DFT results

| Crystal | Case | Functional | Remark | σ_surf along the 5.27 Å cell vector (tension-positive convention) [N/m] | Transverse surface stress (90° to the 5.27 Å cell axis, tensile > 0) [N/m] | Magnitude of the shear component of the surface stress along the 5.27 Å axis [N/m] |
|---|---|---|---|---|---|---|
| substrate-free ZrO₂ film with a thickness of 6 cation layers, cut parallel to the (011) plane of the polar Pca21 crystal | c as polar axis, F⁻ bound to the positive polar surface and F on O sites of the negative one, areal density 1 per 38 Å² each | r2SCAN+rVV10 | not checked against measurements | -0.13 | 3.50 | 0.07 |